crystal	space group	theory	result
ScSe₂Zn	P4/mmm, tetragonal	GGA-PBEsol	density 5.676 g/cm³; mean distance to the nearest neighbour 2.671 Å; lattice constant a 3.777 Å; lattice constant c 5.503 Å; mean distance from the Zn site to its 6 nearest neighbours 2.698 Å
Cd₄Se₅Sn	I4̄, tetragonal	GGA-PBEsol	lowest optical phonon at the zone centre (negative if imaginary) 37.34 cm⁻¹; mean electronic relative permittivity 8.327; long-wavelength refractive index (mean over directions) 2.886
Nb3Ru	C2/m	GGA-PBEsol	volume 16.3 Å³/atom
B₂BaGa₂O₇	R32, rhombohedral	GGA-PBEsol	computed band gap 3.94 eV